Compound, Symmetry, Theory, Remark, ΔHf [eV/atom]
BaSrCdSb₂, "Cm, no. 8", hybrid DFT (HSE06), -, -1.0
FeNi₅Ga₂, "I4/mmm, no. 139", DFT (r2SCAN), -, -0.2
CsRbAuCl, F-43m, PET-MAD-S 1.6+D3(BJ) (machine-learned potential), -, -1.3
GeSbTe₃, "P2₁/m, no. 11", DFT (LDA), -, -0.1
Nb₃CON, "Imm2, no. 44", DFT (LDA), doubtful: it includes the strain energy of another functional's geometry, -1.4
K₂ZnCdSTe₂, "Cm, no. 8", PET-OMAD-S (machine-learned potential), -, -0.8
Cu₂HfS₃, "C2/m, no. 12", PET-OMAD-S (machine-learned potential), -, -0.9
CaCd₇O₈, "P3m1, no. 156", SevenNet-l3i5 (machine-learned potential), -, -1.2
MgCd₂ZnS₄, "R3m, no. 160", SevenNet-0 (machine-learned potential), -, -0.9
HfZrGe, "P4/nmm, no. 129", r2SCAN+D3(BJ)-ATM, -, -0.7
Al3BiSb2O6, C2/m, hybrid DFT (HSE06), -, -1.9
TaNiAl, "Imma, no. 74", PET-OMat-S (machine-learned potential), -, -0.5
ordered MgGe₀.₅Si₀.₅, "Amm2, no. 38", DFT (r2SCAN), -, 0.0
BaSrCa₂O₂Se₂, "P3m1, no. 156", r2SCAN+D3(BJ), -, -2.6
Ca₄Ir₂InGaN₂, "I4/mmm, no. 139", hybrid DFT (HSE06), -, -0.5
Pb₃MgPtTe₅, "R3m, no. 160", PET-OMat-S (machine-learned potential), -, -0.4
LaY2NC2, P-3m1, RPA@r2SCAN, doubtful: it includes the strain energy of another functional's geometry, -0.5
ordered GeS₀.₄Se₀.₆, "I4/mmm, no. 139", BEEF-vdW, -, -0.2
ordered Cs₀.₅Na₀.₅H, "R3m, no. 160", mBEEF, -, -0.2
CaYPS, R3m, DFT (r2SCAN), -, -2.1
Hg₃SSeTe, "Cm, no. 8", mBEEF, -, -0.2
ordered Mg₀.₂Hg₀.₈Te, "I4̄m2, no. 119", DFT (r2SCAN), -, -0.4
Ge₇S₂SeTe₄, "R3m, no. 160", rev-vdW-DF2, doubtful: it includes the strain energy of another functional's geometry, -0.2
B20 RuGe, "P2₁3, no. 198", DFT (PBEsol), -, -0.3
Au₂In, "I4/mcm, no. 140", DFT (PBEsol), -, -0.1
TiPt2Ni, P4/mmm, hybrid DFT (HSE06), -, -0.9
Pt₄Ag₆LiAu, "I4/mmm, no. 139", vdW-DF, doubtful: it includes the strain energy of another functional's geometry, 0.0
TiRuSi, "P6̄2m, no. 189", hybrid DFT (HSE06), doubtful: it includes the strain energy of another functional's geometry, -1.0
Y₂TiAl₉, "P3̄m1, no. 164", DFT (LDA), -, -0.4
BeMg₃Te₄, "P4̄3m, no. 215", MACE-MPA-0 (machine-learned potential), -, -0.7
HgZn₃SSe₃, "P3m1, no. 156", vdW-DF2, doubtful: it includes the strain energy of another functional's geometry, -0.6
Cs₂AuI, "P4/mmm, no. 123", BEEF-vdW, -, -1.1